First-principles data

Q: What does HSE06 hybrid DFT give for Cd4Se3Te (space group R-3m, No. 166)?
A: The density of states within about 0.2 eV of the Fermi energy is 0.106 states/eV per atom.

Q: What does r2SCAN+SOC give for Ca2In3Sn (space group Cm)?
A: The density of states within about 0.2 eV of the Fermi energy is 0.349 states/eV per atom.

Task: estimate the HSE06 hybrid DFT result for Ta3Nb2 (space group I4/mmm).
Answer: density of states within about 0.2 eV of the Fermi energy 1.173 states/eV per atom

Task: estimate the MS-PBEl result for the W-Ir-Rh compound W2IrRh (space group P4/mmm, No. 123).
Answer: density of states within about 0.2 eV of the Fermi energy 0.427 states/eV per atom and avg. Fermi velocity vF 7.483 10⁵ m/s

Q: What does r2SCAN meta-GGA give for the Co-Cu compound CoCu3 (space group R-3m, No. 166)?
A: The density of states within about 0.2 eV of the Fermi energy is 0.454 states/eV per atom, the avg. Fermi velocity vF is 5.737 10⁵ m/s, the spin polarization near the Fermi level is -39.47 % and the largest on-site spin moment is 1.944 μB.

Task: estimate the r2SCAN meta-GGA result for calcium scandium sulfide (Ca2ScS3) (space group P-3m1, No. 164).
Answer: density of states within about 0.2 eV of the Fermi energy 0.296 states/eV per atom, Hill-averaged shear modulus GH 52.26 GPa, aggregate Young's modulus Y (VRH) 126.9 GPa, single-crystal elastic constant C11 138.7 GPa, single-crystal elastic constant C12 35.53 GPa and single-crystal elastic constant C13 45.85 GPa

Q: What does PBEsol+SOC give for Mn2Sn (space group P4/nmm) (remark: doubtful)?
A: The density of states within about 0.2 eV of the Fermi energy is 0.926 states/eV per atom, the largest on-site spin moment is 2.655 μB and the largest absolute orbital contribution to an atom's magnetic moment is 0.023 μB.

Q: What does PBEsol+D3(BJ) give for Al4BNSb4 (space group R3m, No. 160)?
A: The density of states within about 0.2 eV of the Fermi energy is 0.154 states/eV per atom.

Q: What does DFT (PBEsol) give for barium strontium copper oxide (BaSrCu3O5) (space group Amm2, No. 38) (biaxial ε∥ = -2%, (001) plane)?
A: The density of states within about 0.2 eV of the Fermi energy is 0.321 states/eV per atom, the strain energy per atom is 5.652 meV/atom and the avg. in-plane stress (+ = tension) is -3.276 GPa.

Q: What does DFT-LDA give for zirconium copper boride (Zr2CuB2) (space group Cmmm, No. 65) (at the lattice parameters of Ti2CuB2)?
A: The density of states within about 0.2 eV of the Fermi energy is 0.457 states/eV per atom.

Q: What does r2SCAN+rVV10 give for tin titanium selenide (Sn2TiSe6) (space group R-3, No. 148)?
A: The density of states within about 0.2 eV of the Fermi energy is 0.191 states/eV per atom.

Task: estimate the r2SCAN meta-GGA result for hafnium aluminum oxide (Hf2AlO) (space group P63/mmc, No. 194) (at the lattice parameters of Ti2AlO).
Answer: density of states within about 0.2 eV of the Fermi energy 0.369 states/eV per atom

Task: estimate the r2SCAN meta-GGA result for the Ti-V-Mo compound TiV2Mo (space group F-43m, No. 216).
Answer: density of states within about 0.2 eV of the Fermi energy 1.720 states/eV per atom, avg. Fermi velocity vF 3.653 10⁵ m/s, isotropically averaged Drude plasma energy 7.194 eV and bulk resistivity × MFP, directional mean 4.082 10⁻¹⁶ Ω m²

Task: estimate the WC result for the Al-Zr-Ti compound AlZr3Ti2 (space group P4/mmm, No. 123).
Answer: density of states within about 0.2 eV of the Fermi energy 1.329 states/eV per atom

Task: estimate the r2SCAN meta-GGA result for cobalt palladium silicide (CoPdSi) (space group F-43m, No. 216).
Answer: density of states within about 0.2 eV of the Fermi energy 0.573 states/eV per atom, avg. Fermi velocity vF 4.871 10⁵ m/s, Hill-averaged shear modulus GH 66.53 GPa, aggregate Young's modulus Y (VRH) 178.9 GPa, single-crystal elastic constant C11 330.1 GPa and single-crystal elastic constant C12 122.4 GPa

Q: What does SG4 give for the Hf-Ta-W-Mo compound HfTaWMo (space group Cmm2, No. 35)?
A: The density of states within about 0.2 eV of the Fermi energy is 0.994 states/eV per atom, the avg. Fermi velocity vF is 4.377 10⁵ m/s, the isotropically averaged Drude plasma energy is 6.761 eV and the bulk resistivity × MFP, directional mean is 6.653 10⁻¹⁶ Ω m².

Task: estimate the mBEEF result for tin germanide (SnGe) (space group P63mc, No. 186) (+1% strain along the [0001] axis, no transverse cell relaxation).
Answer: density of states within about 0.2 eV of the Fermi energy 0.022 states/eV per atom

Task: estimate the MS-B86bl result for vanadium ruthenium silicide (VRu2Si) (space group Fm-3m, No. 225) (remark: not the ground state).
Answer: density of states within about 0.2 eV of the Fermi energy 0.538 states/eV per atom, avg. Fermi velocity vF 2.167 10⁵ m/s, spin polarization near the Fermi level 99.53 % and largest on-site spin moment 1.004 μB

Q: What does AM05 give for hafnium zirconium oxide (HfZr2O) (space group Cmmm, No. 65) (at the lattice parameters of HfTi2O)?
A: The density of states within about 0.2 eV of the Fermi energy is 0.386 states/eV per atom and the avg. Fermi velocity vF is 5.389 10⁵ m/s.

Task: estimate the AM05 result for TiIr4Al3 (space group I4/mmm).
Answer: density of states within about 0.2 eV of the Fermi energy 0.304 states/eV per atom

Task: estimate the r2SCAN+SOC result for Sr2Ru2NiIrAs4 (space group C222, No. 21) ((010)-plane biaxial strain: -3.6%, cell clamped out of plane).
Answer: density of states within about 0.2 eV of the Fermi energy 0.438 states/eV per atom, strain energy per atom 41.01 meV/atom and avg. in-plane stress (+ = tension) -10.25 GPa

Q: What does DFT (PBEsol) give for the Ti-Mo compound Ti3Mo (space group Amm2, No. 38)?
A: The density of states within about 0.2 eV of the Fermi energy is 1.371 states/eV per atom, the avg. Fermi velocity vF is 2.522 10⁵ m/s, the Hill-averaged shear modulus GH is 40.42 GPa, the aggregate Young's modulus Y (VRH) is 110.6 GPa, the isotropically averaged Drude plasma energy is 4.458 eV and the bulk resistivity × MFP, directional mean is 7.713 10⁻¹⁶ Ω m².

Q: What does r2SCAN meta-GGA give for Ba4PN (space group P2/m, No. 10)?
A: The density of states within about 0.2 eV of the Fermi energy is 0.514 states/eV per atom, the isotropically averaged Drude plasma energy is 1.786 eV and the bulk resistivity × MFP, directional mean is 53.74 10⁻¹⁶ Ω m².

Task: estimate the SCAN result for the Nb-Fe compound NbFe4 (space group I4/mmm, No. 139).
Answer: density of states within about 0.2 eV of the Fermi energy 0.703 states/eV per atom, spin polarization near the Fermi level -35.30 % and largest on-site spin moment 2.725 μB